Calculated properties

With HSE06 on r2SCAN geometries, we obtain for amorphous In-Ga-Zn oxide (In:Ga:Zn = 3:2:1) (defect-free) (remark: such values missed their lab check; a learned potential made the glass) a mean size of the quadrupole coupling C_Q of ¹⁷O (mean over 8 quenched samples) of 3.89 MHz, a mean size of the quadrupole coupling C_Q of ¹⁷O (lowest of 8 quenched samples) of 3.78 MHz, a mean size of the quadrupole coupling C_Q of ¹⁷O (highest of 8 quenched samples) of 4.10 MHz, a scatter (1σ) of the mean size of the quadrupole coupling C_Q of ¹⁷O (over 8 quenched samples) of 0.10 MHz, a mean size of the quadrupole coupling C_Q of ⁶⁷Zn (mean over 8 quenched samples) of 21.3 MHz and a mean size of the quadrupole coupling C_Q of ⁶⁷Zn (lowest of 8 quenched samples) of 20.5 MHz.
With r2SCAN, we obtain for the 96 O atoms in a-InGaZnO (In:Ga:Zn = 5:1:3) (defect-free, quenched sample 6) (remark: such values missed their lab check; a learned potential made the glass) a mean size of the quadrupole coupling C_Q of ¹⁷O (over all) of 3.08 MHz, a mean size of the quadrupole coupling C_Q of ¹⁷O (over the 26 bonded to 3 metals) of 4.54 MHz, a mean size of the quadrupole coupling C_Q of ¹⁷O (over the 67 bonded to 4 metals) of 2.53 MHz and a mean size of the quadrupole coupling C_Q of ¹⁷O (over the 3 bonded to 5 metals) of 2.53 MHz.